Computed values

Be$_4$NiSi (space group No. 216), Ge substituting for Be, on 1 of 16 sublattice sites; AM05 (remark: doubtful: it includes the strain energy of another functional's geometry); substitution energy 2.36 eV
Mg4AlSb (space group R-3m), Ag substituting for Mg (10-fold site), 1 in 16; DFT-PBEsol; substitution energy 0.01 eV
ordered Al$_{0.25}$Ga$_{0.75}$P (space group No. 215), Cd substituting for Al, on 1 of 4 sublattice sites; DFT-PBE (remark: doubtful: it includes the strain energy of another functional's geometry); substitution energy 1.94 eV
TaMoSe$_4$ (space group No. 187), Cl substituting for Se (next to 3 Ta), on 1 of 16 sublattice sites; optB86b-vdW (remark: doubtful: it includes the strain energy of another functional's geometry); substitution energy -1.11 eV
ZrSnS2Se2 (space group Pm), As substituting for Se (next to 2 Sn and 1 Zr), 1 in 8; PET-OMat-S+D3(BJ) (machine-learned potential); substitution energy 1.61 eV
ordered AlP$_{0.5}$As$_{0.5}$ (space group No. 8), Zn substituting for Al (next to 1 As and 3 P), -3.6% equibiaxial strain in (11$\bar{2}$0) ∥ cubic {110}, replacing 1 in every 18; DFT-PBE (remark: doubtful: it includes the strain energy of another functional's geometry); substitution energy 1.26 eV
Sn4S5Se2Te (space group Cm), I substituting for Se, 1 in 4; r²SCAN+rVV10 (remark: doubtful: it includes the strain energy of another functional's geometry); substitution energy -0.03 eV
ordered In$_{0.5}$Al$_{0.5}$P$_{0.5}$As$_{0.5}$ (space group No. 6), Pb substituting for In (site 2 of 3), on 1 of 6 sublattice sites; DFT (LDA) (remark: doubtful: it includes the strain energy of another functional's geometry); substitution energy 1.54 eV
W, substitutional Nb atom, on 1 of 32 sublattice sites; DFT-PBEsol; substitution energy -0.32 eV
TaWS$_4$ (space group No. 187), Nb substituting for Ta, on 1 of 4 sublattice sites; MACE-MPA-0 (machine-learned potential) (remark: doubtful: it includes the strain energy of another functional's geometry); substitution energy -0.04 eV
NaBiTi$_2$O$_6$ (space group No. 12), N substituting for O (3-fold site), on 1 of 18 sublattice sites; DFT (r2SCAN) (remark: doubtful: it includes the strain energy of another functional's geometry); substitution energy 5.07 eV
TaWMo2S8 (space group Pmm2), I substituting for S (next to 1 Mo and 2 W), 1 in 16; rVV10; substitution energy 1.40 eV
ordered Ga$_{1.5}$Al$_{0.5}$O$_3$ (space group No. 146), Hg substituting for Ga (site 3 of 3), on 1 of 12 sublattice sites; DFT (LDA) (remark: doubtful: it includes the strain energy of another functional's geometry); substitution energy 6.30 eV
MgZnGe2O6 (space group R3), Au substituting for Zn, 1 in 4; SevenNet-0+D3(BJ) (machine-learned potential); substitution energy 4.18 eV
LaAlO$_3$ (space group No. 140), Ge substituting for Al, on 1 of 8 sublattice sites; MACE-MPA-0 (machine-learned potential); substitution energy 4.36 eV
IrCu$_2$Al$_3$ (space group No. 12), Zn substituting for Al (14-fold site), on 1 of 12 sublattice sites; DFT-PBEsol; substitution energy 0.31 eV
ordered MoS$_{1.5}$Se$_{0.5}$ (space group No. 160), Ga substituting for Mo (next to 6 S), on 1 of 8 sublattice sites; DFT (LDA) (remark: doubtful: it includes the strain energy of another functional's geometry); substitution energy 4.67 eV
chalcopyrite MgSiAs$_2$, Ge substituting for As, on 1 of 16 sublattice sites; DFT (r2SCAN); substitution energy 1.67 eV
Ti$_3$AlC (space group No. 166), B substituting for C, on 1 of 7 sublattice sites; PET-MAD-S 1.6 (machine-learned potential); substitution energy 1.43 eV
VIr3 (space group I4/mmm), Cu substituting for Ir (site 2 of 2), 1 in 24; DFT (r2SCAN) (remark: doubtful); substitution energy 0.64 eV
InGa2SbBi2 (space group P3m1), Si substituting for Ga (next to 4 Bi), 1 in 8; DFT (r2SCAN); substitution energy 1.20 eV
Ga$_2$Al$_5$As$_7$ (space group No. 1), Si substituting for Ga, on 1 of 4 sublattice sites; PET-OMat-S (machine-learned potential); substitution energy 1.00 eV
ordered Si$_{0.5}$Ge$_{0.5}$ (space group No. 8), Bi substituting for Ge (site 5 of 5), on 1 of 15 sublattice sites; PET-OMat-S (machine-learned potential); substitution energy 1.49 eV
Si2CGe (space group R3m), B substituting for C (site 2 of 2), 1 in 8; DFT-PBE (remark: doubtful: it includes the strain energy of another functional's geometry); substitution energy -0.97 eV
rock salt VC (space group No. 225), Sc substituting for vanadium, on 1 of 16 sublattice sites; DFT (LDA) (remark: doubtful: it includes the strain energy of another functional's geometry); substitution energy 0.21 eV
ordered Cd$_{0.25}$Hg$_{0.5}$Zn$_{0.25}$Te (space group No. 82), Bi substituting for Cd, on 1 of 4 sublattice sites; rev-vdW-DF2 (remark: doubtful: it includes the strain energy of another functional's geometry); substitution energy 1.67 eV
Hf$_4$CN$_3$ (space group No. 221), S substituting for N, on 1 of 12 sublattice sites; DFT-PBE; substitution energy 2.62 eV
alpha-CaF$_2$, S substituting for F, on 1 of 16 sublattice sites; DFT-PBEsol; substitution energy 7.44 eV
Ag, substitutional Hg atom, on 1 of 27 sublattice sites; WC (remark: doubtful: it includes the strain energy of another functional's geometry); substitution energy -0.36 eV
MoAsBr, Se substituting for Br in a sheet, on 1 of 12 sublattice sites; DFT (LDA) (remark: doubtful: it includes the strain energy of another functional's geometry); substitution energy 0.14 eV
ordered Mg$_{0.2}$Cd$_{0.4}$Zn$_{0.4}$S (space group No. 160), Se substituting for S (site 2 of 5), on 1 of 20 sublattice sites; DFT-PBE; substitution energy 0.42 eV
TaVC$_2$ (space group No. 166), Mo substituting for Ta, on 1 of 7 sublattice sites; DFT (r2SCAN); substitution energy 1.41 eV